Simulation summary

With DFT-PBE, we obtain for the (010) surface plane of orthorhombic CaAg (Cmcm, #63) (11.4 Å film) (remark: doubtful) a density of states N(E) averaged over approximately E_F ± 0.2 eV of 0.723 states/eV per atom.

Calculations on the (001) surface of Mg2MnB6 (C2/m) (12.4 Å film) with DFT-PBE yield a density of states N(E) averaged over approximately E_F ± 0.2 eV of 0.288 states/eV per atom and a spin polarisation of the electronic states near the Fermi level of 8.18 %.